{"formula": "silicon carbide", "sg": "P6₃mc", "case": "Si-site P at the Si-core Frank partial dislocation of vacancy character, 4H polytype, Burgers vector 1/4[0001], line along ⟨11-20⟩, fault plane (0001), lowest core structure found, one defect per 12.3 Å of line", "xc": "DFT (r2SCAN)", "remark": "not checked against measurements", "(+1/0) transition level above the bulk valence band maximum for the defect at the dislocation core [eV]": 1.29, "(0/-1) transition level above the bulk valence band maximum for the defect at the dislocation core [eV]": 1.57}
{"formula": "gallium antimonide", "sg": "F-43m", "case": "V_Ga defect at the 30° Shockley partial with Sb core, Burgers vector 1/6⟨112⟩, line along ⟨110⟩, glide plane (111), core structure: glide set, with its core atoms paired along the line, one defect per 17.3 Å of line", "xc": "DFT (r2SCAN)", "remark": "not checked against measurements", "ε(0/-1) − E_VBM in the bulk [eV]": 0.06, "ε(-1/-2) − E_VBM in the bulk [eV]": 0.15, "ε(-2/-3) − E_VBM in the bulk [eV]": 0.28}
{"formula": "gallium arsenide", "sg": "F-43m", "case": "substitutional As on the Ga site at the Ga core of a Lomer dislocation, Burgers vector 1/2⟨110⟩, line along ⟨110⟩, glide plane (001), core structure: 5/7 ring, one defect per 16.0 Å of line", "xc": "DFT (r2SCAN)", "remark": "not checked against measurements; the crystal between the cell's cores is strongly sheared", "ε(+2/+1) − E_VBM in the bulk [eV]": 0.22, "ε(+1/0) − E_VBM in the bulk [eV]": 0.61}
{"formula": "cadmium telluride", "sg": "F-43m", "case": "interstitial Ag at the core of the 30° Shockley partial dislocation with Cd core atoms, Burgers vector 1/6⟨112⟩, line along ⟨110⟩, glide plane (111), core structure: glide set, unreconstructed, one defect per 18.5 Å of line", "xc": "HSE06 on r2SCAN geometries", "remark": "not checked against measurements; includes the potential of a charged line, which depends on the cell", "(+1/-1) transition level above the bulk valence band maximum for the defect at the dislocation core [eV]": 1.06}
{"formula": "silicon", "sg": "Fd-3m", "case": "Co interstitial at the perfect screw dislocation, Burgers vector 1/2⟨110⟩, line along ⟨110⟩, core structure: glide set, reconstructed with a double period, one defect per 15.4 Å of line", "xc": "DFT (r2SCAN)", "remark": "not checked against measurements", "(0/-1) transition level above the bulk valence band maximum for the defect at the dislocation core [eV]": 0.37, "ε(+1/0) − E_VBM in the bulk [eV]": 0.55}
{"formula": "aluminum nitride", "sg": "P6₃mc", "case": "interstitial H atom at an edge-type threading dislocation (a-type), Burgers vector 1/3⟨11-20⟩, line along [0001], glide plane (1-100), core structure: 4 ring, one defect per 10.0 Å of line", "xc": "DFT (r2SCAN)", "remark": "not checked against measurements", "(+1/-1) transition level above the bulk valence band maximum for the defect at the dislocation core [eV]": 2.30, "ε(+1/-1) − E_VBM in the bulk [eV]": 2.61}
{"formula": "germanium", "sg": "Fd-3m", "case": "Ag_Ge at the perfect screw dislocation, Burgers vector 1/2⟨110⟩, line along ⟨110⟩, core structure: glide set, reconstructed with a double period, one defect per 16.1 Å of line", "xc": "HSE06 on r2SCAN geometries", "remark": "not checked against measurements; an electronic state is unsure", "ε(-2/-3) − E_VBM in the bulk [eV]": 0.71}
{"formula": "indium phosphide", "sg": "F-43m", "case": "P-core undissociated 60° dislocation with Ni on the In site,, Burgers vector 1/2⟨110⟩, line along ⟨110⟩, glide plane (111), core structure: glide set, with a 5/7 ring and a single period, one defect per 16.7 Å of line", "xc": "DFT (r2SCAN)", "remark": "not checked against measurements", "ε(0/-1) − E_VBM in the bulk [eV]": 0.40}
{"formula": "gallium nitride", "sg": "P6₃mc", "case": "Cu substituting for Ga at a mixed (a+c) threading dislocation, Burgers vector 1/3⟨11-23⟩, line along [0001], glide plane (1-100), lowest core structure found, one defect per 10.4 Å of line", "xc": "HSE06 on r2SCAN geometries", "remark": "not checked against measurements", "ε(-1/-2) − E_VBM in the bulk [eV]": 2.94}
{"formula": "C", "sg": "Fd-3m", "case": "W on C's site at the Lomer edge dislocation, Burgers vector 1/2⟨110⟩, line along ⟨110⟩, glide plane (001), core structure: 5/7 ring, one defect per 10.1 Å of line", "xc": "DFT (r2SCAN)", "remark": "not checked against measurements; the crystal between the cell's cores is strongly sheared", "(+1/0) transition level above the bulk valence band maximum for the defect at the dislocation core [eV]": 0.94, "(0/-1) transition level above the bulk valence band maximum for the defect at the dislocation core [eV]": 2.29, "(-1/-2) transition level above the bulk valence band maximum for the defect at the dislocation core [eV]": 3.13, "ε(+1/0) − E_VBM in the bulk [eV]": 0.77, "ε(0/-1) − E_VBM in the bulk [eV]": 3.72}
{"formula": "zinc selenide", "sg": "F-43m", "case": "selenium vacancy in the core of the 30° Se-core Shockley partial, Burgers vector 1/6⟨112⟩, line along ⟨110⟩, glide plane (111), lowest core structure found, one defect per 16.0 Å of line", "xc": "HSE06 on r2SCAN geometries", "remark": "not checked against measurements; includes the potential of a charged line, which depends on the cell", "(+2/0) transition level above the bulk valence band maximum for the defect at the dislocation core [eV]": 1.87}